First-principles data

NaLiCuF₆ (11-20) (P312, trigonal), 10.1 Å thick film by DFT (PBEsol) (remark: doubtful: this method may have relaxed the cell to another structure than the given one) -> net magnetic moment μ 0.1 μB per atom
Ni₂AuIn (100) (I-4m2, tetragonal), 3.8 Å thick film by DFT (PBEsol) -> net magnetic moment μ 0.2 μB per atom
BaIrNiCu (11-20) (R3m, rhombohedral), 4.2 Å thick film by hybrid DFT (HSE06) -> net magnetic moment μ 0.2 μB per atom
Co2Pd2Ni3 (Imm2) by DFT (PBEsol) -> net magnetic moment μ 0.9 μB per atom
ScVAu4 (P4/mmm), (110) surface, 9.7 Å film by hybrid DFT (HSE06) -> net magnetic moment μ 0.5 μB per atom
UIrSi₃ (100) (I4mm, tetragonal), 8.2 Å thick film by DFT (r2SCAN) -> net magnetic moment μ 0.5 μB per atom
MoFe₂Pt₃ (P4/mmm, tetragonal) by DFT (r2SCAN) -> net magnetic moment μ 1.2 μB per atom
RuFeIr₃, (001)-oriented slab, ca. 10 Å thick, in the ordered crystal's own setting, outermost Ir sites occupied by Pt by DFT (r2SCAN) (remark: doubtful) -> net magnetic moment μ 0.4 μB per atom
RuCo₂Ag (11-20) (P3m1, trigonal), 3.9 Å thick film by DFT (LDA) -> net magnetic moment μ 1.0 μB per atom
Rb₂NaCuF₆ (Fm-3m, cubic) by r2SCAN+SOC -> net magnetic moment μ 0.2 μB per atom
TiW₂Mn, (110)-oriented slab, approx. thickness 9 Å, Nb instead of the outermost Ti by DFT (PBEsol) -> net magnetic moment μ 0.2 μB per atom
LaPt2Ni3 (P6/mmm) by DFT (PBEsol) -> net magnetic moment μ 0.1 μB per atom